Computed values

Crystal	System	Method	Remark	Result
α-cristobalite SiO2(101) with 2.4 OSiMe3 and 2.4 OH per nm²	etch step (*O)Si(CH3)3 + HF(g) + NH3(g) → (*O)SiF(CH3)2 + CH4(g) + NH3(g) (HF replacing CH3, with NH3 as the proton's relay), 1.63 nm² cell	RPBE//r2SCAN+rVV10	not checked against measurements	E_ads of both molecules together before reaction (negative if bound) -0.52 eV; reaction energy from the separated reactants to the separated products -2.09 eV; ΔE_rxn (separated reactants → separated products, most favourable site found) -2.22 eV; reaction energy before product desorption, relative to the separated reactants -1.80 eV
Si(100)-(2×1), with one H on each dimer atom	etch step (*Si)2(*SiH)SiH + HF(g) + HF(g) → (*Si)2(*SiH)SiF + HF(g) + H2(g) (HF replacing H, with a second HF as the proton's relay), 1.18 nm² cell	ωB97M-V//r2SCAN+rVV10 with a CCSD(T) cluster correction	not checked against measurements	E_ads of both molecules together before reaction (negative if bound) -0.45 eV; reaction energy from the separated reactants to the separated products -0.91 eV; reaction energy before product desorption, relative to the separated reactants -1.32 eV; desorption energy of the two gaseous products together 0.41 eV